DFT results

At the transition-state theory on rev-vdW-DF2//r2SCAN+rVV10 level, the reaction Ru(EtCp)2 → C14H17Ru* + H* (by C-H scission, on the surface's metal atoms; Ru(EtCp)2 = bis(ethylcyclopentadienyl)ruthenium) at a full inhibitor layer of pivalic acid (bound by tBuCOOH → C5H9O2* + ½ H2; 3.9 per nm²) on bare TiN(100) slab (in-plane cell area 1.78 nm², pressure of the gas 10 Pa) (remark: not checked against measurements; from a constrained structure, not a true saddle; the reference layer relaxed to a lower form; with estimated vibrations) shows a log10 of the reaction probability per collision (250 °C) of -30.5.
At the transition-state theory with Eckart tunneling on ωB97M-V//ωB97X-D3(BJ) level, the gas-phase addition MoO2(acac)2 + HCl → MoO(acac)2(OH)Cl (acac: acetylacetonate) (remark: not checked against measurements; part of the path wasn't followed, so the barrier may be higher; may be far slower at low pressure) shows a log10 of the reaction probability per collision (100 °C, high-pressure limit) of -15.5, a log10 of the reaction probability per collision (200 °C, high-pressure limit) of -13.3, a log10 of the reaction probability per collision (300 °C, high-pressure limit) of -11.8 and a log10 of the reaction probability per collision (400 °C, high-pressure limit) of -10.8.
According to transition-state theory with Eckart tunneling on ωB97M-V//ωB97X-D3(BJ), the gas-phase reaction SiCl3(CH2CH2CH3) + Si(OH)(CH3)(OSiH3)2 → Si(CH3)(OSiH3)2(OSiCl2(CH2CH2CH3)) + HCl (second reactant: a molecular model of a silanol beside a methyl; surface modeled: a low-k organosilicate) (remark: not checked against measurements; part of the path wasn't followed, so the barrier may be higher) has a log10 of the reaction probability per collision (100 °C, high-pressure limit) of -14.8, a log10 of the reaction probability per collision (200 °C, high-pressure limit) of -13.4, a log10 of the reaction probability per collision (300 °C, high-pressure limit) of -12.5 and a log10 of the reaction probability per collision (400 °C, high-pressure limit) of -11.9.
According to transition-state theory on HSE06-D3(BJ)//r2SCAN+rVV10, the reaction MoOCl4 → MoOCl3* + Cl* on dehydrated amorphous SiO2 with 1.4 free OH groups per nm² and strained, exposed Si atoms (in-plane cell area 1.45 nm², pressure of the gas 10 Pa) (remark: r2SCAN+rVV10 missed its lab check on sticking probabilities; a higher saddle may lie on the way; an upper limit; no saddle was found; one patch of a glass that a learned potential made; the slab has a lower form) has a log10 of the reaction probability per collision (250 °C) of 0.0.
According to transition-state theory with Eckart tunneling on ωB97M-V//ωB97X-D3(BJ), the gas-phase reaction MoO2Br2 + Si(OH)(CH3)(OSiH3)2 → MoO2(OSi(CH3)(OSiH3)2)Br + HBr (second reactant: a molecular model of a silanol beside a methyl; surface modeled: a low-k organosilicate) (remark: not checked against measurements) has a log10 of the reaction probability per collision (100 °C, high-pressure limit) of -11.4, a log10 of the reaction probability per collision (200 °C, high-pressure limit) of -10.7, a log10 of the reaction probability per collision (300 °C, high-pressure limit) of -10.2 and a log10 of the reaction probability per collision (400 °C, high-pressure limit) of -9.8.
According to transition-state theory on ωB97M-V//r2SCAN+rVV10, the reaction [C2H5O]* + MoO2Cl2 → Cl* + [C2H5O]MoO2Cl at a full inhibitor layer of ethanol (bound by EtOH + OH* → C2H5O* + H2O; 4.1 per nm²) on amorphous TiO2 with 4.1 OH per nm² (1.46 nm² cell, gas at 10 Pa) (remark: not checked against measurements; no saddle was found; one patch of a glass that a learned potential made; the products lie above the transition state; with estimated vibrations) has a log10 of the reaction probability per collision (400 °C) of -0.1.
At the transition-state theory with Eckart tunneling on ωB97M-V//ωB97X-D3(BJ) level, the gas-phase reaction HfCl4 + cyclo[OSiH2OSiH2OSiH2OSiH2] → Hf(OSiH2OSiH2OSiH2OSiH2Cl)Cl3 (second reactant: a molecular model of a siloxane ring of four Si; surface modeled: silica) (remark: not checked against measurements; another of the model's groups binds in the highest saddle, which may lie too low) shows a log10 of the reaction probability per collision (100 °C, high-pressure limit) of -9.9, a log10 of the reaction probability per collision (200 °C, high-pressure limit) of -9.1, a log10 of the reaction probability per collision (300 °C, high-pressure limit) of -8.5 and a log10 of the reaction probability per collision (400 °C, high-pressure limit) of -8.1.
According to transition-state theory on r2SCAN+rVV10, the reaction [C4H10N]* + MoCl5 → Cl* + [C4H10N]MoCl4 at a full inhibitor layer of butylamine (bound by BuNH2 → C4H10N* + ½ H2; 6.1 per nm²) on W (110), bare (in-plane cell area 1.48 nm², pressure of the gas 10 Pa) (remark: not checked against measurements; each molecule is taken to wait as the bound ion; from a constrained structure, not a true saddle; the top may be a constrained point on the way into the layer; with estimated vibrations) has a log10 of the reaction probability per collision (400 °C) of -5.9.
According to transition-state theory on HSE06-D3(BJ)//r2SCAN+rVV10, the reaction OH* + AcOH → OAc* + H2O (AcOH = acetic acid) on wurtzite CoO(0001) with 5.7 bridging OH per nm² (a model of native cobalt oxide) (in-plane cell area 1.40 nm², pressure of the gas 10 Pa) (remark: r2SCAN+rVV10 missed its lab check on sticking probabilities; an upper limit; no saddle was found; with estimated vibrations) has a log10 of the reaction probability per collision (250 °C) of 0.0.
At the transition-state theory with Eckart tunneling on ωB97M-V//ωB97X-D3(BJ) level, the exchange reaction Nb(CH3)3Cl2(g) + AlH3(g) → NbH(CH3)2Cl2(g) + AlH2(CH3)(g) (remark: not checked against measurements; overstated, as the saddle lies below the reactants) shows a log10 of the reaction probability per collision (100 °C, high-pressure limit) of 0.0, a log10 of the reaction probability per collision (200 °C, high-pressure limit) of -0.1, a log10 of the reaction probability per collision (300 °C, high-pressure limit) of -0.4 and a log10 of the reaction probability per collision (400 °C, high-pressure limit) of -0.9.
According to transition-state theory with Eckart tunneling on ωB97M-V//ωB97X-D3(BJ), the gas-phase abstraction Ir(MeCp)(chd) + H → Ir(cyclo[C(CH2)CHCHCHCH])(chd) + H2 (chd: 1,3-cyclohexadiene) (remark: not checked against measurements) has a log10 of the reaction probability per collision (100 °C, high-pressure limit) of -6.5, a log10 of the reaction probability per collision (200 °C, high-pressure limit) of -5.8, a log10 of the reaction probability per collision (300 °C, high-pressure limit) of -5.2 and a log10 of the reaction probability per collision (400 °C, high-pressure limit) of -4.8.
According to transition-state theory on optB88-vdW//r2SCAN+rVV10, the reaction O-H* + HfCp(OMe)3 → O-Hf(C5H5)(OMe)2* + MeOH (HfCp(OMe)3 = (cyclopentadienyl)trimethoxohafnium) on amorphous MoO3 with 4.1 × 10¹⁴ OH/cm² (model of Mo native oxide) (in-plane cell area 1.46 nm², pressure of the gas 10 Pa) (remark: r2SCAN+rVV10 missed its lab check on sticking probabilities; an upper limit; from a constrained structure, not a true saddle; one patch of a glass that a learned potential made; with estimated vibrations) has a log10 of the reaction probability per collision (250 °C) of 0.0.